DFT results

formula; case; method; remark; result
H₂ adsorbed on Al₃Sc(111) exposing both Al and Sc atoms; -; rev-vdW-DF2; -; "ΔZPE of adsorption 0.1 eV; total net Bader charge summed over the adsorbate atoms -0.10 e; ΔΦ_ads at an area of 1.16 nm² per adsorbate -0.08 eV; upper end of the adsorbate's harmonic vibrational spectrum 3697 cm-1"
monoclinic hafnium oxide; In_Hf, charge +1, spin 1, about C1 symmetry, nucleus: O with 3 Hf at 2.04 to 2.16 Å, 2.65 Å from the atom with the most spin; r²SCAN on HSE06 geometries; a lower, rearranged state exists; "¹⁷O quadrupole coupling constant -1.97 MHz; Voronoi atomic spin population ρ 0.114 electrons"
wurtzite-structure (B4) CoO(0001) with 5.7 bridging OH per nm², standing in for the native oxide of cobalt; "reaction HfCl4 → HfCl3* + Cl* at a full inhibitor layer of acetylacetone (enol) (bound by Hacac + OH* → C5H7O2* + H2O; 2.8 per nm²), 1.40 nm² supercell"; r²SCAN+rVV10; an unconfirmed saddle; "interatomic distance between the reacting hafnium and oxygen atoms at the transition state 1.88 Å; interatomic distance between the reacting chlorine and cobalt atoms at the transition state 2.31 Å; interatomic distance between the reacting hafnium and chlorine atoms at the transition state 3.22 Å"
β-Si₃N₄(0001) with mixed OH/NH termination (6.0 and 6.0 groups per nm², respectively); "reaction [C4H12NSi]* + Ru(tmm)(CO)3 → [C4H12NSi]Ru(tmm)(CO)2* + CO (Ru(tmm)(CO)3 = tricarbonyl(trimethylenemethane)ruthenium) at a full inhibitor layer of bis(dimethylamino)dimethylsilane (bound by SiMe2(NMe2)2 + H* → SiC4H12N* + C2H7N; 2.0 per nm²), 1.50 nm² supercell, gas pressure 10 Pa"; transition-state theory on HSE06-D3(BJ)//r²SCAN+rVV10; "not checked against measurements; an unconfirmed saddle; the slab has a lower form; with estimated vibrations"; "log10 of the net rate per site in s⁻¹ at 150 °C, for this reaction in the absence of competing ones -19.4; log10 of the net rate per site in s⁻¹ at 250 °C, for this reaction in the absence of competing ones -15.8; log10 of the net rate per site in s⁻¹ at 350 °C, for this reaction in the absence of competing ones -13.4"
amorphous gallium zinc oxide with an atomic Ga:Zn ratio of 1:5; "O atom (bonded to 3 Zn; to 5 Zn without the defect; 3.90 Å from the defect) at interstitial H (charge +1; as a hydroxyl; nearest metals Zn at 2.3 Å, Zn at 2.4 Å, Zn at 2.5 Å, Zn at 2.7 Å and Zn at 3.0 Å)"; HSE06 on r²SCAN geometries; "such values missed their lab check; a learned potential made the glass; the sign means little, as η is near 1"; electric quadrupole coupling constant C_Q of the O-17 nucleus 2.60 MHz
elementary reaction *Al(Me-amd)(CH₃)₂ → *Al(Me-amd)(CH₃) + *CH₃ on RhAl(110) (Al/Rh termination); Me-amd: N,N'-dimethylacetamidinate; r²SCAN+rVV10//rev-vdW-DF2; this method puts whole depositions too far uphill; ΔE_rxn (species adsorbed separately) -0.37 eV
P21/c monoclinic ZrO₂ with 3.12% Y and 3.12% Sc cation-site substitution and 1.56% compensating O-site vacancies; no applied stress, one SQS realization with cell contents Zr₃₀YScO₆₃; HSE06; not checked against measurements; mean optical dielectric constant 4.45
an isolated pair of neutral Co and In atoms; lowest electronic state found, spin-unrestricted; scalar-relativistic MP2; unlike r2SCAN's; "N↑ − N↓ at 0.8 Å separation 0.00; N↑ − N↓ at 1.3 Å separation 2; N↑ − N↓ at 1.5 Å separation 0.00"
the second transition state in the aqueous cleavage of the Si-Si bond of SiF-Si across the dimer of a nine-atom cage cut from Si(100) and capped with H (a cluster model of silicon) by HF2⁻; "3 further explicit waters, etchant at 1 mol/L, associative path; at this point: Si-Si breaks"; B3LYP-D4/C-PCM; -; "Si-Si bond distance (bond to the leaving group) 3.309 Å; magnitude of the imaginary wavenumber 33 cm-1"
solid Ru(C14H24OSi2)(CO)3 (C14H24OSi2 has SMILES C[Si](C)(C)C1=C2CCCC2=C([Si](C)(C)C)C1=O); crystal of discrete molecules, P212121, 4 f.u. per primitive cell; rev-vdW-DF2; "this method missed its lab check on differences between like compounds; this functional's sublimation energies depend on the pseudopotentials"; "energy of sublimation in the static-lattice approximation 122.5 kJ/mol; ΔH_subl at 298 K (est., static energy less 2RT) 117.6 kJ/mol; static sublimation energy without molecular relaxation 126.7 kJ/mol; energy change on relaxing an isolated molecule from its crystal geometry -4.2 kJ/mol"
clean (110) face of GaAs; reaction Al (adatom) + Ga (top layer) → Al (top layer) + Ga (adatom) (an adatom's exchange into the top layer), 1.35 nm² surface cell; transition-state theory on r²SCAN+rVV10; not checked against measurements; "common logarithm of the reaction rate constant over the barrier (s⁻¹) at T = 400 °C 6.4; common logarithm of the reaction rate constant over the barrier (s⁻¹) at T = 550 °C 7.6; common logarithm of the reaction rate constant over the barrier (s⁻¹) at T = 700 °C 8.4"
amorphous multicomponent oxide with In, Ga and Zn cations in a mole ratio of 1:1:4; "O atom (bonded to 1 In and 3 Zn; 3.79 Å from the defect) at an O vacancy holding one H (charge -1; as H on metal; the missing O was bonded to 4 Zn; nearest metals Zn at 1.1 Å, Zn at 1.6 Å, Zn at 2.2 Å, Zn at 3.2 Å and Zn at 3.3 Å)"; LAK on r²SCAN geometries; "such values missed their lab check; a learned potential made the glass; metals trap two of the electrons, and in HSE06 such forms are almost never as stable as charge +1; includes a lasting rearrangement of the glass"; electric quadrupole coupling constant C_Q of the O-17 nucleus -1.09 MHz